Ti$_{2}$Ba$_{3}$O$_{7}$ (Imm2) (biaxially strained by -2% in the (010) plane) was studied in PBEsol, where its strain energy per atom equals 9.187 meV per atom and its average of the two in-plane principal stresses (tension taken as positive) equals -5.541 GPa.
Within SevenNet-l3i5 (machine-learned potential), PbSnO3 (R-3) (+4.5% uniaxial strain along [1-100]) is found to have a strain energy per atom of 9.949 meV per atom and a σ (uniaxial, tension positive) of 4.115 GPa.
Bi2Te3 (P-3m1) (+2% biaxial strain in the (0001) plane) was studied in PET-OMAD-S+D3(BJ) (machine-learned potential), where its strain energy per atom equals 3.995 meV per atom and its average of the two in-plane principal stresses (tension taken as positive) equals 0.852 GPa.
Within MACE-MPA-0 (machine-learned potential), monoclinic Ti2Nb4Mo8AlAg (#12) (+1.6% uniaxial strain along [100], other dimensions held) is found to have a strain energy per atom of 3.087 meV per atom and a σ (uniaxial, tension positive) of 3.652 GPa.
ordered Ga$_{0.5}$Al$_{0.5}$Se (I4/mcm) (biaxially strained by +1% in the (001) plane) was studied in rSCAN, where its strain energy per atom equals 0.786 meV per atom and its average of the two in-plane principal stresses (tension taken as positive) equals 0.607 GPa.
Within SOGGA, SnPb$_{3}$S$_{2}$Se$_{2}$ (Pmm2) (+0.5% strain applied along the [100] axis) is found to have a strain energy per atom of 0.110 meV per atom and a σ (uniaxial, tension positive) of 0.288 GPa.
wurtzite indium arsenide (P6$_{3}$mc) (strained +4.5% in shear between [0001] and [1$\bar{1}$00]) was studied in PBEsol, where its strain energy per atom equals 3.667 meV per atom and its shearing stress equals 0.935 GPa.
Within MEAM (force field), L12 TiPd3 (Pm-3m) (-2.4% biaxial strain in the (111) plane) is found to have a strain energy per atom of 17.57 meV per atom and an average of the two in-plane principal stresses (tension taken as positive) of -8.380 GPa.
Within PET-OMAD-S (machine-learned potential), wadsleyite (magnesium orthosilicate) (+3.6% biaxial strain parallel to (001), zero out-of-plane strain) is found to have a strain energy per atom of 28.69 meV per atom and an average of the two in-plane principal stresses (tension taken as positive) of 11.95 GPa.
tellurite (tellurium dioxide) (-0.8% strain applied along the [001] axis) was studied in rev-vdW-DF2, where its strain energy per atom equals 0.133 meV per atom and its σ (uniaxial, tension positive) equals -0.246 GPa.
CoTa$_{7}$ (Pm$\bar{3}$) (+1.5% biaxial strain parallel to (001), zero out-of-plane strain) was studied in PET-OMAD-S (machine-learned potential), where its strain energy per atom equals 10.63 meV per atom and its average of the two in-plane principal stresses (tension taken as positive) equals 6.486 GPa.
Within r2SCAN, ordered ZrMo$_{1.5}$W$_{0.5}$O$_{8}$ (P1) (biaxially strained by +0.5% in the (001) plane) is found to have a strain energy per atom of 0.282 meV per atom and an average of the two in-plane principal stresses (tension taken as positive) of 0.991 GPa.
Within EAM (force field), CuAlCo$_{5}$ (I4mm) (biaxially strained by -0.8% in the (001) plane) (remark: doubtful: it relaxed to a cell whose proportions differ from the given one's by over 8%) is found to have a strain energy per atom of 0.556 meV per atom and an average of the two in-plane principal stresses (tension taken as positive) of -0.945 GPa.
Al$_{3}$GaSc$_{3}$N$_{7}$ (R3m) (+1% strain applied along the [1$\bar{1}$00] axis) was studied in PET-MAD-S 1.6 (machine-learned potential), where its strain energy per atom equals 1.190 meV per atom and its σ (uniaxial, tension positive) equals 3.837 GPa.
NiRu$_{9}$ (P$\bar{6}$m2) (biaxially strained by -3.6% in the (0001) plane) was studied in PET-OMat-S (machine-learned potential), where its strain energy per atom equals 74.87 meV per atom and its average of the two in-plane principal stresses (tension taken as positive) equals -26.93 GPa.
Within PET-OMAD-S (machine-learned potential), RhNiTi$_{4}$ (P4/mmm) (biaxially strained by -2% in the (001) plane) is found to have a strain energy per atom of 6.783 meV per atom and an average of the two in-plane principal stresses (tension taken as positive) of -3.507 GPa.
Within GFN1-xTB (tight binding), NbW7 (P4/mmm) (+3.6% uniaxial strain along [110]) is found to have a strain energy per atom of 18.33 meV per atom and a σ (uniaxial, tension positive) of 9.398 GPa.
Within PBEsol, GeSe$_{2}$ (germanium diselenide) (Fdd2) (biaxially strained by -1.2% in the (100) plane) is found to have a strain energy per atom of 1.319 meV per atom and an average of the two in-plane principal stresses (tension taken as positive) of -0.469 GPa.
C4N5Se3 (P-1) (-2% biaxial strain in the (001) plane) was studied in r²SCAN+D3(BJ), where its strain energy per atom equals 2.058 meV per atom and its average of the two in-plane principal stresses (tension taken as positive) equals -1.251 GPa.
PtHf$_{2}$S$_{2}$Se$_{4}$ (Cm) (-2% strain applied along the [001] axis) was studied in r²SCAN+D3(BJ), where its strain energy per atom equals 0.631 meV per atom and its σ (uniaxial, tension positive) equals -0.378 GPa.
Within PBEsol, SnZrSe$_{2}$S$_{2}$ (P$\bar{4}$) (+2.4% biaxial strain parallel to (110), zero out-of-plane strain) is found to have a strain energy per atom of 2.860 meV per atom and an average of the two in-plane principal stresses (tension taken as positive) of 0.802 GPa.
Within r²SCAN+rVV10, PbSnSeTe (P4/nmm) (biaxially strained by -1.5% in the (001) plane) (remark: doubtful) is found to have a strain energy per atom of 6.309 meV per atom.
ordered Cd$_{0.25}$Hg$_{0.75}$S (P$\bar{4}$3m) (+3% biaxial strain parallel to (110), zero out-of-plane strain) was studied in Stillinger-Weber (force field), where its strain energy per atom equals 20.69 meV per atom and its average of the two in-plane principal stresses (tension taken as positive) equals 4.180 GPa.
Within PET-OMat-S (machine-learned potential), AgPt$_{6}$Zr (P4/mmm) (+2.4% biaxial strain parallel to (001), zero out-of-plane strain) is found to have a strain energy per atom of 22.91 meV per atom and an average of the two in-plane principal stresses (tension taken as positive) of 8.738 GPa.